Simulation summary

An O atom (bonded to 3 In and 1 Zn; 3.46 Å from the defect) at interstitial H (charge -1; as a hydroxyl; nearest metals Zn at 2.2 Å, In at 2.3 Å, In at 2.6 Å, In at 2.8 Å and In at 3.4 Å) in In-Zn-O in the amorphous phase (In:Zn at. ratio 5:1) was studied in r²SCAN (remark: not checked against measurements; a learned potential made the glass; it may ionize in a larger cell; metals trap two of the electrons, and in HSE06 such forms are almost never as stable as charge +1; without the cell's charged background, about 0.2 eV higher per unit of positive charge; with the core hole its sign may differ), where its O 1s binding energy shift without final-state effects, relative to the O average in the defect-free film equals -0.07 eV and its initial-state oxygen 1s core-electron binding energy minus that of the same atom without the defect equals 0.08 eV.
Within HSE06 ΔSCF on r2SCAN+rVV10 geometries, a C atom (in C6H18HfN3; bonded to 3 H and N; one of 6 alike) of the adsorbed product of the step Hf(NMe2)4 → Hf(NMe2)3* + NMe2* on bare m-HfO₂(1̄11) surface (areal coverage of 0.76 per square nanometer) (remark: not checked against measurements; the product may have lower forms) is found to have a C 1s binding-energy shift relative to gas-phase Hf(NMe2)4 (C bonded to 3 H and N), averaged over 8 atoms of this kind of 0.06 eV.
the insertion reaction AlF₃ + GeH₂ → Al(GeH₂F)F₂ in the gas phase was studied in CCSD(T)//ωB97X-D3(BJ) (remark: a species has a lower isomer), where its enthalpy change from reactants to products at 298 K equals -57.4 kJ mol⁻¹.
Within PBEsol ΔSCF on r2SCAN+rVV10 geometries, an O atom (bonded to C, and to 2 Ir of the surface) of intact adsorbed HCHO on Ir(111) surface with a 1/4 ML (2×2) oxygen overlayer in fcc hollow sites (areal coverage of 0.98 per square nanometer) (remark: at best metastable, as a reacted form is lower) is found to have an O 1s binding energy (referenced to the Fermi level, calibrated to one measured line) of 530.77 eV.